First-principles data

| compound | symmetry | case | theory | result |
|---|---|---|---|---|
| hexagonal Al2GaLa2Ge | No. 187 | +1% (0001) biaxial strain, out-of-plane dimension fixed | DFT-HSE06 | density of states within about 0.2 eV of the Fermi energy 0.367 states/eV per atom; E_strain 3.158 meV/atom; mean in-plane stress σ∥ (positive = tensile) 2.034 GPa |
| rhombohedral ZnAl3Sr2 | No. 166 | - | PBEsol+D3(BJ)+SOC | density of states within about 0.2 eV of the Fermi energy 0.568 states/eV per atom |